Ag1 Ba1 Sn6 (space group P4/mmm); PBEsol; V/N 29.5 A^3/atom
In1 Sc1 Zr1 (space group I4mm), (100) surface plane, 6.6 Å film; LDA (remark: doubtful: it includes the strain energy of another functional's geometry); surface energy 1.71 J m-2
Al1 Na1 P2 Se6, 2D sheet; PBEsol+D3(BJ); IP 6.18 eV
ordered Hg0.4Zn0.6S (space group Imm2); HSE06; E_form -0.67 eV per atom
Mo3 W4 (space group R3m), (11-20) surface plane, 8.9 Å film; PBEsol; work function φ 4.84 eV
Nb7 Ti1 (space group I4/mmm), Zr substituting for Nb (ZrNb) (site 1 of 3), 1 in 28; r2SCAN; substitution energy E_sub 0.42 eV
Pb4 Se2 Sn3 Te5 (space group Cm), neutral Sn vacancy (VSn) (site 3 of 3), 42-atom cell, from the pure elements; PET-OMat-S (machine-learned potential); energy of formation 0.59 eV
Hf1 Ir1 Rh1 Sc1 (space group F-43m); MS1; electronic DOS in a window of about ±0.4 eV centered on the Fermi energy 0.618 states/eV per atom
FeCo4 (space group I4/m), (101) surface, 7.6 Å film; PBEsol; surface energy 2.97 J m-2
Mg1 Pt2 Sr1 Zn1 (space group I-4m2); PBEsol; electronic DOS in a window of about ±0.2 eV centered on the Fermi energy 0.369 states/eV per atom; Voigt–Reuss–Hill shear modulus 29.67 GPa; isotropic Young's modulus in the Voigt–Reuss–Hill (VRH) scheme 79.98 GPa; second-order elastic constant C11 113.7 GPa; second-order elastic constant C12 58.84 GPa; second-order elastic constant C13 79.88 GPa
Sr2Cu2HfSe5 (space group C2/m), Co substituting for Cu, 16.7% Co; PBEsol+DMFT; maximum long-time d-shell magnetic moment in the paramagnetic phase 1.895 μB; max. d-shell μ_inst 1.992 μB
Cu1 Rh3 Sc4 (space group P4/mmm); r2SCAN+SOC (remark: doubtful: it includes the strain energy of another functional's geometry); E_form -0.88 eV per atom
Cs3 H5 Mn1 (space group I4/mcm), K substituting for Cs (KCs) (8-fold site), 1 in 12; r2SCAN+rVV10; cell spin magnetic moment 20 μB; highest spin magnetic moment among all atomic sites 3.688 μB
Ga2 Pt1 Rh1 Ti2 (space group P-6m2), neutral Ga-on-Ti antisite (GaTi), 36-atom cell, from the pure elements; OFR2 (remark: doubtful: it includes the strain energy of another functional's geometry); energy of formation 1.51 eV
Au4 Ti1 (space group C2/m); HSE03; electronic DOS in a window of about ±0.4 eV centered on the Fermi energy 0.523 states/eV per atom
Al2 Mo1 Rh3 (space group P4/mmm), (110) surface plane, 6.1 Å film; r2SCAN; electronic DOS in a window of about ±0.2 eV centered on the Fermi energy 0.657 states/eV per atom